Crystal & Symmetry & Case & Method & Remark & Result & experiment \\
\hline
monoclinic Zn$_{5}$SnSeTe$_{5}$ & Cm & - & PBEsol & - & cell volume per atom 27.8 Å³ per atom & - \\
tetragonal Mg$_{2}$GeO$_{4}$ & I$\bar{4}$2d & - & MACE-MPA-0 (machine-learned potential) & - & softest optical mode frequency at q = 0 (negative if unstable) 109.7 cm-1 & - \\
tetragonal Ga$_{4}$InAuSe$_{8}$ & P$\bar{4}$2m & - & BLYP & - & cell volume per atom 29.0 Å³ per atom & - \\
NdS2 & P21/c & - & HSE06 & - & net magnetic moment μ 1.00 μB per atom & - \\
monoclinic Nb$_{2}$P$_{3}$ & C2/m & - & PET-OMat-S (machine-learned potential) & - & E$_{f}$ -0.58 eV/atom & - \\
monoclinic Mo$_{4}$La$_{2}$O$_{15}$ & P2$_{1}$/c & (001)-plane biaxial strain: -0.5% & PBEsol & - & strain energy per atom 0.203 meV atom⁻¹; avg. in-plane stress (+ = tension) -0.432 GPa & - \\
monoclinic Ta$_{2}$YLaO$_{8}$ & P2 & [010], [001] shear strain component = +2.4% & HSE06+BSE & doubtful & E$_{B}$ of the lowest-lying direct exciton 0.976 eV; n at 589 nm including e–h interaction 2.176 & - \\
triclinic C$_{14}$H$_{14}$N$_{4}$O$_{4}$ & P$\bar{1}$ & - & rVV10 & doubtful & electron effective mass 3.76 mₑ & - \\
tetragonal Al$_{4}$AuSc$_{2}$Ge$_{2}$ & I4/mmm & - & r2SCAN & - & cell volume per atom 18.2 Å³ per atom & - \\
hexagonal GaNaSbH & P6$_{3}$mc & - & PBEsol & - & harmonic average of the effective mass of holes over crystal directions 0.150 mₑ; median photon energy of the optical transitions 3.162 eV & - \\
K3MnCl5 & I4/mcm & - & HISS & - & harmonic average of the effective mass of holes over crystal directions 2.577 mₑ; Voigt–Reuss–Hill shear modulus 7.53 GPa; Young's modulus (Voigt–Reuss–Hill average) 19.16 GPa; single-crystal elastic constant C11 20.87 GPa; single-crystal elastic constant C12 7.88 GPa; single-crystal elastic constant C13 11.53 GPa & - \\
Cs2NaSbO4 & I-4 & - & r2SCAN & - & electron effective mass 0.46 mₑ & - \\
trigonal Fe$_{6}$CN$_{2}$ & P$\bar{3}$1m & at 5 gigapascals & HSE06 & doubtful: the run may have ended in a false, metastable or unconverged electronic or spin state & density of electronic states g(E) within roughly 0.2 eV on either side of the Fermi level 0.325 states/eV per atom; spin polarization P close to the Fermi level -34.49 %; highest spin moment of any atom 2.627 μ_B & - \\
trigonal LuY$_{2}$La$_{3}$O$_{9}$ & P3m1 & (10$\bar{1}$0) biaxial strain, ε$_{∥}$ = -2.25%, ε$_{⊥}$ = 0 & r2SCAN & - & mean nearest-neighbour distance 2.299 angstrom; minimum first-shell coordination distance d$_{min}$ of Y 2.221 angstrom & - \\
monoclinic IrPtGeSi & Pm & - & WC & - & density of electronic states g(E) within roughly 0.2 eV on either side of the Fermi level 0.155 states/eV per atom & - \\
tetragonal PdPtRhCr & P4mm & (100)-plane biaxial strain: +3% & HSE06 & - & computed band gap E$_{g}$ 0.00 eV & - \\
C15 Rh$_{2}$Eu & - & (001) biaxial strain, ε$_{∥}$ = -3.6%, ε$_{⊥}$ = 0 & PBEsol & - & net magnetic moment μ 2.11 μB per atom & - \\
C12H4F4I2O2 & P-1 & - & rVV10 & - & E$_{f}$ -0.44 eV/atom & - \\
monoclinic In$_{4}$As$_{3}$PS$_{4}$ & Cm & - & r2SCAN & doubtful: it includes the strain energy of another functional's geometry & E$_{f}$ -0.42 eV/atom & - \\
monoclinic Ga$_{9}$Mn$_{3}$Y & C2/m & uniaxial strain ∥ [001]: -1.5% & PBEsol & - & cell volume per atom 15.0 Å³ per atom & - \\
orthorhombic AlSeCl & Pmmn & at 2 gigapascals & HSE06+D3 & - & d$_{max}$ from Cl to its first coordination shell 2.341 angstrom; change in cell volume -7.029 % & - \\
monoclinic TlRbP & C2/m & - & PBEsol & without LO-TO splitting & highest Γ-point phonon frequency 235 cm-1 & - \\
tetragonal Au$_{2}$Nb$_{3}$ & I4/mmm & uniaxial strain ∥ [001]: +3% & r2SCAN & - & strain averaged over the two transverse directions -0.979 % & - \\
CrMo3C2N2 & P-6m2 & - & MACE-MPA-0 (machine-learned potential) & - & Voigt–Reuss–Hill shear modulus 149.3 GPa; Young's modulus (Voigt–Reuss–Hill average) 396.6 GPa; single-crystal elastic constant C11 567.9 GPa; single-crystal elastic constant C12 263.9 GPa; single-crystal elastic constant C13 282.2 GPa; single-crystal elastic constant C33 702.8 GPa & - \\
trigonal SnFe$_{5}$ & P$\bar{3}$m1 & - & PBEsol & - & cell volume per atom 12.4 Å³ per atom & - \\
MoH3F3 & R3m & at 12 GPa & MACE-MPA-0+D3(BJ) (machine-learned potential) & - & cell volume per atom 7.6 Å³ per atom & - \\
tetragonal FeBa$_{2}$F$_{6}$ & I4/mmm & ↑↓↑↓ spin stacking of (101) planes & HSE06 & - & highest spin moment of any atom 3.705 μ_B & FeBa2F6 (I4/mmm): ordered moment 3.46 μB (for Fe, 4.2 K) \\
orthorhombic Ti$_{3}$HfC$_{2}$N$_{2}$ & Pmmm & (001)-plane biaxial strain: -0.5% & PBEsol & - & cell volume per atom 10.2 Å³ per atom & - \\
AgAuCdSiS4 & I-4 & - & PBEsol & - & E$_{f}$ -0.39 eV/atom & - \\
monoclinic C$_{2}$H$_{6}$Zn & P2$_{1}$/c & - & AM05 & doubtful: it includes the strain energy of another functional's geometry & E$_{f}$ -0.02 eV/atom & - \\
tetragonal WTi$_{2}$C$_{2}$ & P4/mbm & - & HSE12s & - & cell volume per atom 10.4 Å³ per atom & - \\
PdNb2Se6 & C2/m & -0.5% biaxial strain in the (100) plane & r2SCAN+D3(BJ) & - & cell volume per atom 21.9 Å³ per atom & - \\